First-principles data

| Formula | Space group | System | Functional | Remark | Trap level Et − Ev (+1/-1) [eV] | Trap depth Ec − Et (+1/-1) [eV] |
|---|---|---|---|---|---|---|
| YScO3 (yttrium scandate) | Ibca, no. 73 | point defect H_{i} | HSE06 | - | 3.70 | 1.94 |
| BeHgS2 | I-42d, no. 122 | point defect H_{i} | HSE06 | further charges may be stable | 2.32 | 0.17 |